DFT results

DFT-r2SCAN run on Pd2CuZn3Al3 (space group P-62m) finished: Fermi-level DOS projected onto Pd 4d orbitals (per eV per Pd atom) = 0.19, Fermi-level DOS projected onto Cu 3d orbitals (per eV per Cu atom) = 0.048, Fermi-level DOS projected onto Zn 3d orbitals (per eV per Zn atom) = 0.009, Fermi-level DOS projected onto Al 3p orbitals (per eV per Al atom) = 0.29
DFT-r2SCAN run on Ta4IrC2 (space group Cmcm) finished: Fermi-level DOS projected onto Ta 5d orbitals (per eV per Ta atom) = 0.53, Fermi-level DOS projected onto Ir 5d orbitals (per eV per Ir atom) = 0.85, Fermi-level DOS projected onto C 2p orbitals (per eV per C atom) = 0.11
DFT-r2SCAN run on HfPd2 (space group I4/mmm) finished: Fermi-level DOS projected onto Hf 5d orbitals (per eV per Hf atom) = 0.94, Fermi-level DOS projected onto Pd 4d orbitals (per eV per Pd atom) = 0.15
DFT-r2SCAN run on Mn3Pt (space group P63/mmc) finished: Fermi-level DOS projected onto Mn 3d orbitals (per eV per Mn atom) = 0.39, Fermi-level DOS projected onto Pt 5d orbitals (per eV per Pt atom) = 0.11
DFT-r2SCAN run on BaGa3Ge (space group I4mm) finished: Fermi-level DOS projected onto Ba 5d orbitals (per eV per Ba atom) = 0.16, Fermi-level DOS projected onto Ga 4s orbitals (per eV per Ga atom) = 0.054, Fermi-level DOS projected onto Ga 4p orbitals (per eV per Ga atom) = 0.16, Fermi-level DOS projected onto Ge 4s orbitals (per eV per Ge atom) = 0.022, Fermi-level DOS projected onto Ge 4p orbitals (per eV per Ge atom) = 0.12
DFT-r2SCAN run on Y4GeAs2 (space group I-42d) finished: Fermi-level DOS projected onto Y 4d orbitals (per eV per Y atom) = 0.81, Fermi-level DOS projected onto Ge 4s orbitals (per eV per Ge atom) = 0.007, Fermi-level DOS projected onto Ge 4p orbitals (per eV per Ge atom) = 0.12, Fermi-level DOS projected onto As 4s orbitals (per eV per As atom) = 0.008, Fermi-level DOS projected onto As 4p orbitals (per eV per As atom) = 0.096
DFT-r2SCAN run on ZrMnFe (space group Pm) finished: Fermi-level DOS projected onto Zr 4d orbitals (per eV per Zr atom) = 0.60, Fermi-level DOS projected onto Mn 3d orbitals (per eV per Mn atom) = 0.51, Fermi-level DOS projected onto Fe 3d orbitals (per eV per Fe atom) = 0.43
DFT-r2SCAN run on Zr5NiAs3 (space group P63/mcm) finished: Fermi-level DOS projected onto Zr 4d orbitals (per eV per Zr atom) = 0.89, Fermi-level DOS projected onto Ni 3d orbitals (per eV per Ni atom) = 0.72, Fermi-level DOS projected onto As 4s orbitals (per eV per As atom) = 0.012, Fermi-level DOS projected onto As 4p orbitals (per eV per As atom) = 0.097
DFT-r2SCAN run on MoCoP2 (space group P63/mmc) finished: Fermi-level DOS projected onto Mo 4d orbitals (per eV per Mo atom) = 0.52, Fermi-level DOS projected onto Co 3d orbitals (per eV per Co atom) = 0.77, Fermi-level DOS projected onto P 3p orbitals (per eV per P atom) = 0.21
DFT-r2SCAN run on Sr2Rh3IrSn4 (space group P-4m2) finished: Fermi-level DOS projected onto Sr 4d orbitals (per eV per Sr atom) = 0.38, Fermi-level DOS projected onto Rh 4d orbitals (per eV per Rh atom) = 0.51, Fermi-level DOS projected onto Ir 5d orbitals (per eV per Ir atom) = 0.34, Fermi-level DOS projected onto Sn 5s orbitals (per eV per Sn atom) = 0.043, Fermi-level DOS projected onto Sn 5p orbitals (per eV per Sn atom) = 0.42
r2SCAN+rVV10 run on RbAuPuTe3 (space group Cmcm) finished: Fermi-level DOS projected onto Au 5d orbitals (per eV per Au atom) = 0.037, Fermi-level DOS projected onto Pu 6d orbitals (per eV per Pu atom) = 0.023, Fermi-level DOS projected onto Pu 5f orbitals (per eV per Pu atom) = 1.37, Fermi-level DOS projected onto Te 5s orbitals (per eV per Te atom) = 0.001, Fermi-level DOS projected onto Te 5p orbitals (per eV per Te atom) = 0.064
DFT-r2SCAN run on Sc4COS2 (space group P2/m) finished: Fermi-level DOS projected onto Sc 3d orbitals (per eV per Sc atom) = 0.62, Fermi-level DOS projected onto C 2p orbitals (per eV per C atom) = 0.066, Fermi-level DOS projected onto O 2p orbitals (per eV per O atom) = 0.049, Fermi-level DOS projected onto S 3p orbitals (per eV per S atom) = 0.064
DFT-r2SCAN run on ZrPdSi (space group Pnma) finished: Fermi-level DOS projected onto Zr 4d orbitals (per eV per Zr atom) = 0.14, Fermi-level DOS projected onto Pd 4d orbitals (per eV per Pd atom) = 0.037, Fermi-level DOS projected onto Si 3p orbitals (per eV per Si atom) = 0.030
DFT-r2SCAN run on Sc3Zn5 (space group I4/mmm) finished: Fermi-level DOS projected onto Sc 3d orbitals (per eV per Sc atom) = 0.45, Fermi-level DOS projected onto Zn 3d orbitals (per eV per Zn atom) = 0.006
DFT-r2SCAN run on ZrTaSb (space group I4/mmm) finished: Fermi-level DOS projected onto Zr 4d orbitals (per eV per Zr atom) = 0.67, Fermi-level DOS projected onto Ta 5d orbitals (per eV per Ta atom) = 0.49, Fermi-level DOS projected onto Sb 5s orbitals (per eV per Sb atom) = 0.010, Fermi-level DOS projected onto Sb 5p orbitals (per eV per Sb atom) = 0.084
DFT-r2SCAN run on CoZr6N4 (space group Cmcm) finished: Fermi-level DOS projected onto Co 3d orbitals (per eV per Co atom) = 0.68, Fermi-level DOS projected onto Zr 4d orbitals (per eV per Zr atom) = 0.49, Fermi-level DOS projected onto N 2p orbitals (per eV per N atom) = 0.093
DFT-r2SCAN run on La2Zn12Al5 (space group R-3m) finished: Fermi-level DOS projected onto La 5d orbitals (per eV per La atom) = 0.65, Fermi-level DOS projected onto La 4f orbitals (per eV per La atom) = 0.18, Fermi-level DOS projected onto Zn 3d orbitals (per eV per Zn atom) = 0.011, Fermi-level DOS projected onto Al 3p orbitals (per eV per Al atom) = 0.23
DFT-r2SCAN run on Ca3Ag4In (space group P4/mmm) finished: Fermi-level DOS projected onto Ca 3d orbitals (per eV per Ca atom) = 0.50, Fermi-level DOS projected onto Ag 4d orbitals (per eV per Ag atom) = 0.036, Fermi-level DOS projected onto In 5s orbitals (per eV per In atom) = 0.054, Fermi-level DOS projected onto In 5p orbitals (per eV per In atom) = 0.85
DFT-r2SCAN run on BaSrAg2 (space group Fm-3m) finished: Fermi-level DOS projected onto Ba 5d orbitals (per eV per Ba atom) = 1.37, Fermi-level DOS projected onto Sr 4d orbitals (per eV per Sr atom) = 0.78, Fermi-level DOS projected onto Ag 4d orbitals (per eV per Ag atom) = 0.032
r2SCAN+rVV10 run on RaCaAs2 (space group P-6m2) finished: Fermi-level DOS projected onto Ra 6d orbitals (per eV per Ra atom) = 0.010, Fermi-level DOS projected onto Ca 3d orbitals (per eV per Ca atom) = 0.005, Fermi-level DOS projected onto As 4s orbitals (per eV per As atom) = 0.001, Fermi-level DOS projected onto As 4p orbitals (per eV per As atom) = 0.022
DFT-r2SCAN run on Mg6PdPt (space group R-3m) finished: Fermi-level DOS projected onto Pd 4d orbitals (per eV per Pd atom) = 0.11, Fermi-level DOS projected onto Pt 5d orbitals (per eV per Pt atom) = 0.19
DFT-r2SCAN run on MgRhIr2 (space group Imma) finished: Fermi-level DOS projected onto Rh 4d orbitals (per eV per Rh atom) = 0.86, Fermi-level DOS projected onto Ir 5d orbitals (per eV per Ir atom) = 0.95
DFT-r2SCAN run on NiMnNp2S5 (space group Cmc21) finished: Fermi-level DOS projected onto Ni 3d orbitals (per eV per Ni atom) = 0.61, Fermi-level DOS projected onto Mn 3d orbitals (per eV per Mn atom) = 0.11, Fermi-level DOS projected onto Np 6d orbitals (per eV per Np atom) = 0.060, Fermi-level DOS projected onto Np 5f orbitals (per eV per Np atom) = 0.55, Fermi-level DOS projected onto S 3p orbitals (per eV per S atom) = 0.13
DFT-r2SCAN run on Ni5AlP2 (space group Immm) finished: Fermi-level DOS projected onto Ni 3d orbitals (per eV per Ni atom) = 0.59, Fermi-level DOS projected onto Al 3p orbitals (per eV per Al atom) = 0.25, Fermi-level DOS projected onto P 3p orbitals (per eV per P atom) = 0.42
DFT-r2SCAN run on Li2La2Rh4B (space group I4/mmm) finished: Fermi-level DOS projected onto La 5d orbitals (per eV per La atom) = 0.16, Fermi-level DOS projected onto La 4f orbitals (per eV per La atom) = 0.031, Fermi-level DOS projected onto Rh 4d orbitals (per eV per Rh atom) = 0.17, Fermi-level DOS projected onto B 2p orbitals (per eV per B atom) = 0.20
DFT-r2SCAN run on Ag4In2Ga5 (space group Immm) finished: Fermi-level DOS projected onto Ag 4d orbitals (per eV per Ag atom) = 0.054, Fermi-level DOS projected onto In 5s orbitals (per eV per In atom) = 0.14, Fermi-level DOS projected onto In 5p orbitals (per eV per In atom) = 0.25, Fermi-level DOS projected onto Ga 4s orbitals (per eV per Ga atom) = 0.086, Fermi-level DOS projected onto Ga 4p orbitals (per eV per Ga atom) = 0.32
DFT-r2SCAN run on Y17Mg11Pt8 (space group Pmmm) finished: Fermi-level DOS projected onto Y 4d orbitals (per eV per Y atom) = 1.00, Fermi-level DOS projected onto Pt 5d orbitals (per eV per Pt atom) = 0.13
DFT-r2SCAN run on Nb3V3Pt2 (space group Pmm2) finished: Fermi-level DOS projected onto Nb 4d orbitals (per eV per Nb atom) = 0.63, Fermi-level DOS projected onto V 3d orbitals (per eV per V atom) = 1.03, Fermi-level DOS projected onto Pt 5d orbitals (per eV per Pt atom) = 0.30
DFT-r2SCAN run on YPu5P6 (space group C2/m) finished: Fermi-level DOS projected onto Y 4d orbitals (per eV per Y atom) = 0.16, Fermi-level DOS projected onto Pu 6d orbitals (per eV per Pu atom) = 0.19, Fermi-level DOS projected onto Pu 5f orbitals (per eV per Pu atom) = 1.80, Fermi-level DOS projected onto P 3p orbitals (per eV per P atom) = 0.056
DFT-r2SCAN run on Ca2Ni12P7 (space group P-6) finished: Fermi-level DOS projected onto Ca 3d orbitals (per eV per Ca atom) = 0.41, Fermi-level DOS projected onto Ni 3d orbitals (per eV per Ni atom) = 0.79, Fermi-level DOS projected onto P 3p orbitals (per eV per P atom) = 0.47
DFT-r2SCAN run on Sc8C3OSe3 (space group R-3m) finished: Fermi-level DOS projected onto Sc 3d orbitals (per eV per Sc atom) = 0.65, Fermi-level DOS projected onto C 2p orbitals (per eV per C atom) = 0.056, Fermi-level DOS projected onto O 2p orbitals (per eV per O atom) = 0.014, Fermi-level DOS projected onto Se 4p orbitals (per eV per Se atom) = 0.055
DFT-r2SCAN run on Ta4Mo3 (space group I4/mmm) finished: Fermi-level DOS projected onto Ta 5d orbitals (per eV per Ta atom) = 0.63, Fermi-level DOS projected onto Mo 4d orbitals (per eV per Mo atom) = 0.90